| formula | symmetry | system | functional | remark | result |
|---|---|---|---|---|---|
| β-Si3N4 | P63/m | interstitial Si, charge +2 | DFT-r2SCAN | such values missed their lab check | N 1s binding energy shift relative to defect-free bulk in the initial-state approximation (single atom 3.1 Å from the defect centre) 1.24 eV |
| amorphous In-Ga-Zn-O (In:Ga:Zn = 1:1:2) | - | O atom (bonded to 1 In, 1 Ga and 2 Zn; 3.54 Å from the defect) at interstitial H (charge -1; as H on metal; nearest metals Zn at 1.7 Å, In at 1.9 Å, Zn at 3.2 Å, Ga at 3.3 Å and Ga at 3.3 Å) | HSE06 on r²SCAN geometries | such values missed their lab check; a learned potential made the glass; usually not the lowest form at this charge | ¹⁷O C_Q 3.03 MHz |
| monolayer SnS in the SnS-type structure | - | at -2% strain along the armchair axis with the other axis held, relaxed from a polar start | r²SCAN+rVV10 | not checked against measurements | shortest Sn–S interatomic distance for Sn with 5 neighbours 2.57 Å; d_max(Sn–S) for 5-coordinated Sn 3.22 Å |
| anatase TiO2 | I41/amd | Al on Ti's site | DD-RSH-CAM | this charge state isn't settled | distance between Al and its nearest neighbor O in the +3 charge state 1.73 Å; displacement of Al from the lattice site in charge state +3 0.55 Å; distance between Al and its nearest neighbor O in the +2 charge state 1.75 Å; displacement of Al from the lattice site in charge state +2 0.54 Å; distance between Al and its nearest neighbor O in the -1 charge state 1.91 Å; displacement of Al from the lattice site in charge state -1 0.00 Å |
| freestanding ZrO2 membrane with (101) faces and 8 cation layers, derived from the polar oIII polymorph (Pca2_1) | - | polar axis c, 1×2 cell, with 1 × (OH⁻ added on the positive face and H⁺ added on the negative face) per 74 Å² cell | r²SCAN+rVV10 | not checked against measurements | energy of the parent bulk crystal relative to the bulk monoclinic (P21/c) phase 34.8 meV per cation |
| Hf0.5Zr0.5O2 in the antipolar Pbca structure with a cation-site Ce doping level of 6.25% | - | clamped to the polar phase's (111) plane at +1% biaxial strain, in its own lowest orientation, one quasi-random Hf15Zr15Ce2O64 cell | DFT-r2SCAN | not checked against measurements | short lattice constant of the pseudocubic cell 5.088 Å; median of the three pseudocubic lattice parameters 5.123 Å; length of the longest pseudocubic cell edge 5.291 Å |
| TiN(111) + 1 ML O (next-layer N sites) + 1/3 ML H (on O) | - | reaction O-H* + MoCl5 → O-MoCl4* + HCl, 0.93 nm² cell | r²SCAN+rVV10 | - | Mo–O bond length of the newly formed bond in the product 2.01 Å |
| Mo self-adatom on Mo(100) | - | - | RPBE | the same calculation in r2SCAN+rVV10 missed its lab check on barriers; probably depends on the cell's size | adatom migration barrier for hopping in the most favorable direction 1.773 eV; Ea for exchange with a surface atom 1.562 eV |
| polar orthorhombic (Pca21) HfO2 with Y on 12.5% of the cation sites and Ta on 12.5% of the cation sites | - | stress-free, one quasi-random Hf24Y4Ta4O64 cell, uniform polarization reversal with the polar and spacer layers swapping roles | DFT (LDA) | not checked against measurements | energy of the switched state referenced to the as-built state, dopants staying on the same sites -5.8 meV per formula unit; switched charge density along c divided by two (Ps) 55.8 μC/cm² |
| B2 RuAl | Pm-3m | Rh on Al's site | DFT-PBEsol | not checked against measurements | relaxation volume ΔV_rel 1.7 Å3; rate of change of formation energy with (001) in-plane biaxial tensile strain -24 meV/%; formation energy change per unit tensile strain under [100] uniaxial stress -8 meV/% |
| TiSi2 | Cmcm | Cl on Si's site, the 4c Si site whose nearest neighbor is Si at 2.51 Å | PBEsol + defect scattering theory | not checked against measurements | isotropic average of the dilute-limit defect resistivity per at.% 40.0 μΩ cm per at.% |
| TiO2 in the anatase structure with Ti-site substitution of 4 Hf per 8 f.u. | - | one quasi-random cell, stress-free, space group P21, the ideal anatase cell's axes a ≤ b, single domain at 0 K and fixed strain | r²SCAN+rVV10 with PBEsol's Born charges and ε∞ | this method missed its lab check; seems to include a switch that may be irreversible; the cell is polar, so this may be a frozen ferroelectric's response | ΔD/(ε0 ΔE) along b between E = ±1 MV/cm 82.9; induced polarisation along the b axis at 1 MV/cm, in the stiffer sense 3.52 μC/cm²; energy-storage density W at E = 1 MV/cm (E ∥ b, stiffer polarity) 1.59 J/cm³; field-induced polarization at 1 MV/cm along b in the softer sense 10.99 μC/cm²; stored energy density at 1 MV/cm along the b axis for the softer field polarity 2.25 J/cm³ |
| pristine Ru(0001) | - | O atom (bonded to 3 Ru of the surface) of the adsorbed product of the step OMe* → O* + CH3* (earlier: OMe is adsorbed alone), coverage 0.99 per nm² | r²SCAN on r²SCAN+rVV10 geometries | the product may have lower forms | Bader atomic charge q(O) in the electronic ground state -0.86 e; Q_Bader of O (final state, incl. core-hole charge) -0.65 e; screening electrons gained by the adsorbate with the core hole (Bader count, which overstates charge transfer) 0.79 |
| reaction CH* → C* + H* on Si-terminated PtSi(011) (axes b < a < c) | - | - | r²SCAN+rVV10//rev-vdW-DF2 | not checked against measurements; the surface itself rearranges | ΔEr (each adsorbed species calculated separately) 0.61 eV |
| bare Al(111) surface | - | recoil ejection of Al from the surface, kick along the outward normal to the Al atom, which has 9 Al-Al bonds to the surface and is outermost, 0.83 nm² cell at 0 K | DFT-r2SCAN | this method missed its lab check on differences between elements' cohesive energies | neutral Al removal energy at frozen geometry 4.20 eV |
| free pair of neutral carbon and mercury atoms | - | lowest electronic state found, head-on collision, by centre-of-mass energy | scalar-relativistic r²SCAN | not checked against measurements | turning-point distance for a collision energy of 1000 eV 0.4571 Å; turning-point distance for a collision energy of 3000 eV 0.303 Å |